## ZrCrTa2C4 in C2/m, no. 12
PBEsol+DMFT results
largest screened d-shell local moment in the paramagnetic phase: 1.988 μB
highest instantaneous on-site magnetic moment of the d electrons: 2.589 μB

## Sc4As3Te in P63/mmc, no. 194, substitutional nickel impurity at the arsenic site (site 1 of 2), sublattice concentration 1/18
HSE06 results
ΔE_sub: 3.9 eV

## MoN2 in P-6m2, no. 187, substitutional arsenic impurity at the nitrogen site, sublattice concentration 1/36
r²SCAN+SOC results
ΔE_sub: 3.7 eV

## Zr2AuAl2 in C2/m, no. 12
r²SCAN+SOC results
average DOS within approximately ±0.4 eV of the Fermi level: 0.566 states/eV per atom